Ag2SrO2 (P-3m1) was studied in HSE06 (remark: without LO-TO splitting), where its top zone-centre optical mode equals 367 cm⁻¹.
Within HSE06, Cd3MgSeTe2S (Pm) is found to have an E_f of -0.79 eV atom⁻¹.
Within LDA, PdAgO2 (Pmmm) is found to have a V/N of 13.0 Å3/atom.
Within HSE06+D3(BJ), Zr2SSeTe2 (P3m1) is found to have an average DOS within approximately ±0.2 eV of the Fermi level of 0.181 states/eV per atom.
Within DD-PBE0+SOC, HgP2 (Pna21) is found to have a computed bandgap energy of 1.61 eV.
Within r²SCAN, PtRh2Ti3 (P4/mmm) (on the lattice of Sc3Rh2Pt) is found to have an average DOS within approximately ±0.2 eV of the Fermi level of 1.546 states/eV per atom, an orientationally averaged unscreened plasma frequency of 5.126 eV, an ω_p (basal plane) of 5.347 eV, a bare c-axis plasma frequency ω_p,c of 4.654 eV, a (ρλ)_avg over directions of 6.458 10⁻¹⁶ Ω m² and a basal-plane ρλ of 5.929 10⁻¹⁶ Ω m².
Within GGA-PBEsol, Cd3MgS2Se2 (R3m) is found to have a V/N of 20.5 Å3/atom.
Within HSE06, Cd3HgSe2Te2 (Cmm2) is found to have a computed smallest direct gap of 0.938 eV.
BiPb2Be2Sb3 (C2) was studied in r²SCAN, where its average DOS within approximately ±0.2 eV of the Fermi level equals 0.114 states/eV per atom.
HgAlSbTe (R3m) was studied in LDA, where its harmonic average of the effective mass of holes over crystal directions equals 0.091 m₀.
SrBaC4 (P-1) was studied in r2SCAN+D3(BJ)-ATM, where its average high-frequency dielectric constant equals 3.372 and its mean long-wavelength refractive index equals 1.836.
Within PET-OMAD-S (machine-learned potential), Ca2Ir (Fm-3m) is found to have a VRH shear modulus G of 21.81 GPa, a Young's modulus (Voigt–Reuss–Hill average) of 57.41 GPa, a C11 of 105.8 GPa, a C12 of 25.17 GPa, a C44 of 14.09 GPa and a ν (Hill average) of 0.316.
SnZn2GeAs4 (I-4) was studied in GGA-PBEsol, where its C44 equals 46.27 GPa, its ν (Hill average) equals 0.267, its polycrystalline longitudinal elastic wave velocity v_l equals 4.518 km/s, its v_t (polycrystal) equals 2.546 km/s and its Debye temperature (elastic) equals 293.7 K.
AlGaP2 (P3m1) (+3% uniaxial strain along [11-20]) was studied in PBEsol on HSE06 bands + spin-orbit coupling (remark: doubtful), where its hole mobility parallel to the applied stress at 300 K equals 148.8 cm² V⁻¹ s⁻¹.
Ga2AgLu3 (P4/mmm) was studied in PET-OMat-S (machine-learned potential) (remark: doubtful: it relaxed to a cell whose proportions differ from the given one's by over 8%), where its lowest zone-centre optic mode frequency (negative when imaginary) equals 59.21 cm⁻¹.
Cr5W (Cmmm) was studied in GGA-PBEsol (remark: doubtful: it relaxed to a cell whose proportions differ from the given one's by over 8%), where its average DOS within approximately ±0.4 eV of the Fermi level equals 0.743 states/eV per atom, its spin polarization around the Fermi energy equals -2.05 % and its highest spin magnetic moment among all atomic sites equals 0.354 Bohr magnetons.
Li2SiS3 (Cc) was studied in GGA-PBEsol, where its V/N equals 19.1 Å3/atom.
SnGaPt4 (P4/mmm) was studied in MACE-MPA-0 (machine-learned potential), where its E_f equals -0.44 eV atom⁻¹.
Al5P3Sb2 (R3m) was studied in PET-OMAD-S (machine-learned potential), where its E_f equals -0.32 eV atom⁻¹.
double perovskite TaLa2NaO6 was studied in HSE06 (remark: without LO-TO splitting), where its top zone-centre optical mode equals 750 cm⁻¹.
Within PET-OMat-S+D3(BJ) (machine-learned potential), B2PSb (R3m) (+0.5% uniaxial strain along [0001]) is found to have a direction-averaged lattice contribution to the thermal conductivity at 300 K of 108.6 W m⁻¹ K⁻¹, a lattice thermal conductivity κ_⊥ (normal to c) at 300 K of 140.2 W m⁻¹ K⁻¹ and a Tr(κ_L)/3 at 300 K with zero isotopic mass variance of 126.5 W m⁻¹ K⁻¹.
HgBe2SSe2 (P3m1) was studied in GGA-PBEsol, where its E_f equals -0.55 eV atom⁻¹.
Within GGA-PBEsol, cesium niobate (R3m) (remark: doubtful: the cell is unstable against strain in DFT) is found to have a C11 of 152.8 GPa, a C12 of 46.34 GPa, a C13 of 14.96 GPa, a C33 of 160.3 GPa and a C44 of 8.25 GPa.
RhLaMgSi2 (I-4m2) was studied in HSE06, where its average DOS within approximately ±0.2 eV of the Fermi level equals 0.288 states/eV per atom.